We ran GGA-PBEsol on Ag2AuF6Na3 (space group No. 12) and found that its electron effective mass m* is 1.00 mₑ.

When Ba2GeTe4 (space group No. 11) is calculated with r²SCAN (remark: doubtful), the electron effective mass m* is 0.65 mₑ.

When InGaBi2S2 (space group Cm) is calculated with BEEF-vdW, the electron effective mass m* is 0.18 mₑ.

We ran r2SCAN+D3(BJ)-ATM on ordered Cs0.5Rb0.5LiHgSe2 (space group No. 35) and found that its electron effective mass m* is 0.42 mₑ.

We ran EV93 on In2S4Te (space group No. 87) and found that its electron effective mass m* is 0.37 mₑ.

When BiSe4Ta (space group No. 88) is calculated with HISS+SOC, the electron effective mass m* is 0.56 mₑ.

When BeBi2CsK3 (space group No. 160) is calculated with GGA-PBEsol, the electron effective mass m* is 0.22 mₑ.

When BiK4Na2P (space group No. 187) is calculated with HISS, the electron effective mass m* is 0.14 mₑ.

When AgAlCd2Se4 (space group No. 121) is calculated with optB88-vdW, the electron effective mass m* is 0.09 mₑ.

We ran HSE on LiLa2CuO2Se2 (space group P-4m2) and found that its electron effective mass m* is 0.47 mₑ.

When AgAl2CuSe4 (space group No. 82) is calculated with TASK, the electron effective mass m* is 0.20 mₑ.

When Cd5ZnSe4Te2 (space group Cm) is calculated with rev-vdW-DF2 (remark: doubtful: the gap is so narrow that the bands may be inverted), the electron effective mass m* is 0.04 mₑ.